Calculated properties

| Compound | System | Theory | Remark | Calculated mean energy of the minority-spin Se p level in the gap (above the valence band edge) [eV] | Calculated bottom of the minority-spin Se p level in the gap (above the valence band edge) [eV] | Calculated top of the minority-spin Se p level in the gap (above the valence band edge) [eV] | Filling of the minority-spin Se p level in the gap [%] | Share on Se of the minority-spin Se p level in the gap [%] |
|---|---|---|---|---|---|---|---|---|
| AlN (P63mc) with Se on 6.25% of the N sites (3.0×10²¹ cm⁻³) | periodic array of neutral dopants, at the undoped r2SCAN lattice, no spin-orbit coupling | LAK on r2SCAN geometries | not checked against measurements; the structure may be peculiar to so small a cell | 0.10 | -0.46 | 0.55 | 100 | 33 |